Simulation summary

Na₄RuH₆ (P4/mnc) / r²SCAN+rVV10, for its lowest face / surface energy: 0.56 J/m² / ionisation energy of the face: 2.70 eV